DFT results

Within DFT (r2SCAN), P on S's site next to a vacancy of Mo in 2H-MoS2 (P63/mmc) (2H polytype, at the measured lattice, charge -3) (remark: such values missed their lab check, which had only other elements; an unsure alignment) is found to have an initial-state chemical shift of the sulfur 2p binding energy for one atom 2.1 Å from the centre of the defect, referenced to the perfect lattice of -0.78 eV, an initial-state S 2p BE shift vs. the perfect crystal (avg. of 2 atoms, 2.5 Å from defect center) of -1.52 eV, an initial-state Mo 3d BE shift vs. the perfect crystal (avg. of 2 atoms, 2.5 Å from defect center) of -1.78 eV, an initial-state S 2p BE shift vs. the perfect crystal (avg. of 2 atoms, 3.4 Å from defect center) of -1.14 eV, an initial-state Mo 3d BE shift vs. the perfect crystal (avg. of 2 atoms, 3.5 Å from defect center) of -1.46 eV and an initial-state S 2p BE shift vs. the perfect crystal (avg. of 2 atoms, 3.6 Å from defect center) of -2.22 eV.